Simulation summary

## AgVP2Se6 [P1], (001) surface, ending in Se over 2 Se, from the bulk band edges
HSE06 results
ionization potential (IP): 5.98 eV